Computed values

According to r2SCAN+rVV10, Mo(NMe2)4 adsorbed on amorphous SiO2 with 4.1 F per nm² (coverage 0.69 per nm², intact) (remark: not checked against measurements; one small patch, and a learned potential made the glass; the surface is metastable, as it has a lower form; at best metastable, as a reacted form is lower in r2SCAN+rVV10) has an adsorption energy, negative when adsorption is favourable of -0.82 eV. At the RPA+rSE@PBEsol//r2SCAN+rVV10 level, ZrCl$_4$ on Si(100)-(2×1) with each dimer atom capped by a single H (coverage 0.85 per nm², intact) (remark: not checked against measurements) shows an adsorption energy, negative when adsorption is favourable of -0.56 eV.